Calculated properties

## SiO2(101) (α-cristobalite, single SiOH: 4.9 nm⁻²), C atom (in C7H12HfNO2; bonded to 3 H and N; one of 2 alike) of the adsorbed product of the step O-Hf(C5H5)(NMe2)2* + H2O2 → O-Hf(C5H5)(NMe2)(OOH)* + HNMe2 (earlier: HfCp(NMe2)3 binds at O-H and loses NMe2 as HNMe2), areal coverage of 0.61 per square nanometer
r2SCAN ΔSCF on r2SCAN+rVV10 geometries results
remark: its lab check passed, but had no case like this; the product may have lower forms
binding energy E_b of the carbon 1s level with respect to the vacuum level of the surface without adsorbates (calibrated to one measured line): 290.75 eV